Simulation summary

Ag5MgSbO6 in P-31c (300 K) was studied in r²SCAN, where its median free path (heat carriers) equals 8.4 nm, its median speed (heat carriers) equals 1.7 km/s and its median lifetime (heat carriers) equals 4.7 ps.
Within r2SCAN+rVV10, PtP2S6 in R3 (at 300 K) is found to have a median free path (heat carriers) of 130 nm, a median speed (heat carriers) of 3.1 km/s and a median lifetime (heat carriers) of 35 ps.
Within r²SCAN, SiC in P63mc (at 300 K) is found to have a median free path (heat carriers) of 510 nm, a median speed (heat carriers) of 6.8 km/s and a median lifetime (heat carriers) of 50 ps.
Within r²SCAN, Nd3BeCrS7 in P6_3 (600 K) is found to have a median free path (heat carriers) of 25 nm, a median speed (heat carriers) of 2.4 km/s and a median lifetime (heat carriers) of 7.9 ps.
Within r2SCAN+U, Zn2Ni3O8 in P6_3mc (600 K) is found to have a median free path (heat carriers) of 30 nm, a median speed (heat carriers) of 3.4 km/s and a median lifetime (heat carriers) of 8.4 ps.
K2SrCeSe4 in P2/m (300 K) was studied in r2SCAN+rVV10, where its median free path (heat carriers) equals 20 nm, its median speed (heat carriers) equals 1.7 km/s and its median lifetime (heat carriers) equals 11 ps.
hexagonal Ni3Sn (600 K) was studied in r²SCAN, where its median free path (heat carriers) equals 5.6 nm, its median speed (heat carriers) equals 2.5 km/s and its median lifetime (heat carriers) equals 2.0 ps.
Within r2SCAN+rVV10, As2O3 in P2_1 (300 K) is found to have a median free path (heat carriers) of 4.8 nm, a median speed (heat carriers) of 1.7 km/s and a median lifetime (heat carriers) of 2.8 ps.
Within r2SCAN+rVV10, CuIn5Se4S4 in P-42m (600 K) is found to have a median free path (heat carriers) of 26 nm, a median speed (heat carriers) of 1.8 km/s and a median lifetime (heat carriers) of 15 ps.
Within r²SCAN, Rb2YPuO6 in Fm-3m (at 600 K) is found to have a median free path (heat carriers) of 13 nm, a median speed (heat carriers) of 2.6 km/s and a median lifetime (heat carriers) of 5.2 ps.
GdScBr6 in C2 (300 K) was studied in r2SCAN+rVV10, where its median free path (heat carriers) equals 13 nm, its median speed (heat carriers) equals 1.2 km/s and its median lifetime (heat carriers) equals 9.4 ps.
BaBiSbO6 in P-31c (at 600 K) was studied in r²SCAN, where its median free path (heat carriers) equals 12 nm, its median speed (heat carriers) equals 2.2 km/s and its median lifetime (heat carriers) equals 5.7 ps.
Within r²SCAN, Ga2(SeO4)3 in R-3 (300 K) is found to have a median free path (heat carriers) of 12 nm, a median speed (heat carriers) of 2.5 km/s and a median lifetime (heat carriers) of 4.3 ps.
Co10Ge3O16 in R-3m (at 600 K) was studied in r2SCAN+U, where its median free path (heat carriers) equals 26 nm, its median speed (heat carriers) equals 3.5 km/s and its median lifetime (heat carriers) equals 6.5 ps.
Within r²SCAN, ZrCoAs in F-43m (at 300 K) is found to have a median free path (heat carriers) of 39 nm, a median speed (heat carriers) of 3.1 km/s and a median lifetime (heat carriers) of 13 ps.
Within r²SCAN, Ca2Si9B36C in Cm (at 600 K) is found to have a median free path (heat carriers) of 100 nm, a median speed (heat carriers) of 6.3 km/s and a median lifetime (heat carriers) of 15 ps.
K2Ti4O9 in C2/m (600 K) was studied in r²SCAN, where its median free path (heat carriers) equals 1.5 nm, its median speed (heat carriers) equals 2.7 km/s and its median lifetime (heat carriers) equals 0.83 ps.
Within r²SCAN, Ru5Si3 in Pbam (300 K) is found to have a median free path (heat carriers) of 27 nm, a median speed (heat carriers) of 3.4 km/s and a median lifetime (heat carriers) of 7.3 ps.
Within r²SCAN, Ta4N5 in I4/m (600 K) is found to have a median free path (heat carriers) of 31 nm, a median speed (heat carriers) of 2.9 km/s and a median lifetime (heat carriers) of 10 ps.
Ba2Pd(AsO4)2 in C2/m (300 K) was studied in r²SCAN, where its median free path (heat carriers) equals 22 nm, its median speed (heat carriers) equals 2.2 km/s and its median lifetime (heat carriers) equals 9.0 ps.
MgS in R3m (600 K) was studied in r²SCAN, where its median free path (heat carriers) equals 26 nm, its median speed (heat carriers) equals 3.2 km/s and its median lifetime (heat carriers) equals 6.9 ps.
Within r²SCAN, KEuPdO3 in C2/m (300 K) is found to have a median free path (heat carriers) of 31 nm, a median speed (heat carriers) of 2.8 km/s and a median lifetime (heat carriers) of 11 ps.
hexagonal RbZnF3 in P6_3/mmc (300 K) was studied in r²SCAN, where its median free path (heat carriers) equals 14 nm, its median speed (heat carriers) equals 2.4 km/s and its median lifetime (heat carriers) equals 5.2 ps.
Ga5P3Te3 in Pmm2 (600 K) was studied in r2SCAN+rVV10, where its median free path (heat carriers) equals 22 nm, its median speed (heat carriers) equals 1.8 km/s and its median lifetime (heat carriers) equals 13 ps.
TiFeRuSn in F-43m (at 300 K) was studied in r²SCAN, where its median free path (heat carriers) equals 45 nm, its median speed (heat carriers) equals 2.9 km/s and its median lifetime (heat carriers) equals 14 ps.
Within r2SCAN+rVV10, Cd2ZnSe2S in Cmc2_1 (300 K) is found to have a median free path (heat carriers) of 180 nm, a median speed (heat carriers) of 1.7 km/s and a median lifetime (heat carriers) of 87 ps.
Within r2SCAN+U, ScWMoO6 in P-31c (300 K) is found to have a median free path (heat carriers) of 110 nm, a median speed (heat carriers) of 3.3 km/s and a median lifetime (heat carriers) of 31 ps.
Rb3Mn2Br2Cl5 in I4/mmm (300 K) was studied in r2SCAN+U+rVV10, where its median free path (heat carriers) equals 5.3 nm, its median speed (heat carriers) equals 1.8 km/s and its median lifetime (heat carriers) equals 3.4 ps.
BaLaCrO4 in I4mm (300 K) was studied in r2SCAN+U, where its median free path (heat carriers) equals 36 nm, its median speed (heat carriers) equals 3.1 km/s and its median lifetime (heat carriers) equals 10 ps.
Within r2SCAN+U, AlWO4 in C2/m (300 K) is found to have a median free path (heat carriers) of 71 nm, a median speed (heat carriers) of 4.0 km/s and a median lifetime (heat carriers) of 17 ps.
Within r2SCAN+U, CoPtIrO6 in P-31c (at 600 K) is found to have a median free path (heat carriers) of 14 nm, a median speed (heat carriers) of 2.4 km/s and a median lifetime (heat carriers) of 5.3 ps.
olivine Fe2GeS4 (600 K) was studied in r²SCAN, where its median free path (heat carriers) equals 10 nm, its median speed (heat carriers) equals 2.7 km/s and its median lifetime (heat carriers) equals 3.1 ps.